DFT results

At the r2SCAN+rVV10 with HSE06 band edges level, a phosphorus substitutional on sulfur (P$_{\mathrm{S}}$) in NbS$_{4}$ (C2/c, #15) (Wyckoff position 8f (0.25, 0.44, 0.56), at the chemical potential limit most favorable to the defect) shows a formation energy (charge 0, Fermi level at VBM) of 2.11 eV and a formation energy (charge -1, Fermi level at VBM) of 2.79 eV. According to r2SCAN with HSE06 band edges, P on S's site in Li3BS3 (Pnma) (site 4c at 0.3 0.25 0.16, in the growth that favours it most) has a formation energy (charge +3, Fermi level at VBM) of 0.96 eV, a formation energy (charge +2, Fermi level at VBM) of 0.89 eV, a formation energy (charge +1, Fermi level at VBM) of 1.32 eV, a formation energy (charge 0, Fermi level at VBM) of 2.61 eV and a formation energy (charge -1, Fermi level at VBM) of 4.73 eV.